DFT results

polar orthorhombic (Pca21) Hf0.5Zr0.5O2 with Ga on 3.12% of the cation sites and F on 1.56% of the anion sites, stress-free, one quasi-random Zr16Hf15GaO63F cell by r²SCAN+rVV10 => mean anion polar displacement (fluorite reference) 0.275 angstrom
polar orthorhombic (Pca21) HfO2 with Sr on 6.25% of the cation sites and compensating vacancies on 3.12% of the O sites, (001) film at 0% biaxial strain, one quasi-random Hf30Sr2O62 cell by r²SCAN+rVV10 => mean anion polar displacement (fluorite reference) 0.278 angstrom